Computed values

With PBE, we obtain for MnPO4 (Cmcm) a density of states within about 0.4 eV of the Fermi energy of 0.134 states/eV per atom, a spin polarisation near the Fermi level of 99.90 % and a maximum local spin moment of 3.673 μB. Calculations on Co5N8 (F-43m) (keeping the Co5O8 lattice) with LDA yield a density of states within about 0.4 eV of the Fermi energy of 0.650 states/eV per atom, a spin polarisation near the Fermi level of 0.42 % and a maximum local spin moment of 0.071 μB. Calculations on As2Pb2O7 (Fd-3m) with SCAN (remark: doubtful: the average over energy may be far from the value at the Fermi level itself, and can even change the other way) yield a density of states within about 0.4 eV of the Fermi energy of 0.302 states/eV per atom. With vdW-DF-cx, we obtain for MnCoPt6 (P4mm) a density of states within about 0.4 eV of the Fermi energy of 1.144 states/eV per atom and a maximum local spin moment of 3.755 μB. Calculations on Pd4Au3Ag2In3 (P-3m1) (pressure: 3 GPa) with LDA yield a density of states within about 0.4 eV of the Fermi energy of 0.337 states/eV per atom. With r2SCAN, we obtain for GaInNSb (P3m1) (pressure: 0.5 GPa) a density of states within about 0.4 eV of the Fermi energy of 0.249 states/eV per atom. With PBEsol, we obtain for Zr4Cr2C3N3 (P4mm) (no spin) a density of states within about 0.4 eV of the Fermi energy of 0.718 states/eV per atom. With LDA, we obtain for ZrWN2 (P3m1) a density of states within about 0.4 eV of the Fermi energy of 0.370 states/eV per atom. Calculations on IrNi2Cu (I4/mmm) with optB88-vdW yield a density of states within about 0.4 eV of the Fermi energy of 1.353 states/eV per atom, a spin polarisation near the Fermi level of -8.76 % and a maximum local spin moment of 0.407 μB. Calculations on WNb2ReS8 (Pmm2) ((001)-plane biaxial strain: -3%) with optB88-vdW yield a density of states within about 0.4 eV of the Fermi energy of 0.272 states/eV per atom. With r2SCAN, we obtain for HfNb2N3 (C2/m) (keeping the TaNb2N3 lattice) a density of states within about 0.4 eV of the Fermi energy of 0.306 states/eV per atom. Calculations on Ta3RuS7Se (P3m1) with PBE yield a density of states within about 0.4 eV of the Fermi energy of 0.619 states/eV per atom. Calculations on ordered TiGe0.25Si1.75 (C2) (-1.2% axial strain in the [001] direction) with PBEsol yield a density of states within about 0.4 eV of the Fermi energy of 0.357 states/eV per atom. Calculations on ordered Ta0.5Nb0.5C (P-6) with LDA yield a density of states within about 0.4 eV of the Fermi energy of 0.535 states/eV per atom. Calculations on Ti2C (Fd-3m) (+1.6% biaxial strain in the (110) plane) with LDA yield a density of states within about 0.4 eV of the Fermi energy of 0.537 states/eV per atom. With PBE, we obtain for SrCa2Cu3O6 (Cmmm) a density of states within about 0.4 eV of the Fermi energy of 0.194 states/eV per atom. With r2SCAN, we obtain for Hf2WTiO8 (Pm) (-2.4% biaxial strain in the (001) plane, other dimensions held) a density of states within about 0.4 eV of the Fermi energy of 0.255 states/eV per atom, a spin polarisation near the Fermi level of 58.62 % and a maximum local spin moment of 0.891 μB. With PBE, we obtain for ordered Ni2Ge0.5Si0.5 (Pmmn) (+1.6% axial strain in the [010] direction) a density of states within about 0.4 eV of the Fermi energy of 0.547 states/eV per atom, a strain-induced change in total energy of 2.239 meV per atom and a uniaxial stress (tension positive) of 3.689 GPa. With LAK, we obtain for Cr7MoN8 (Cm) ((001)-plane biaxial strain: +1.5%) (remark: doubtful) a density of states within about 0.4 eV of the Fermi energy of 0.534 states/eV per atom. With GFN1-xTB (tight binding), we obtain for TaWMo2Se8 (Cm) (+2.25% axial strain in the [001] direction) a density of states within about 0.4 eV of the Fermi energy of 0.302 states/eV per atom, a strain-induced change in total energy of 4.100 meV per atom and a uniaxial stress (tension positive) of 3.036 GPa. With LDA, we obtain for Ru2CoAl3 (Pmmm) (remark: doubtful) a density of states within about 0.4 eV of the Fermi energy of 0.635 states/eV per atom. With LDA, we obtain for MgCuO2 (P3m1) (P3m1 order with 25% unlike pairs) a density of states within about 0.4 eV of the Fermi energy of 0.593 states/eV per atom and a maximum local spin moment of 0.002 μB. Calculations on CoCuRh4O8 (F-43m) with PBEsol (remark: doubtful) yield a density of states within about 0.4 eV of the Fermi energy of 0.451 states/eV per atom and a spin polarisation near the Fermi level of -36.15 %. Calculations on Al8C3Sn3 (C2/m) (pressure: 2.5 GPa) with r2SCAN (remark: doubtful) yield a density of states within about 0.4 eV of the Fermi energy of 0.228 states/eV per atom.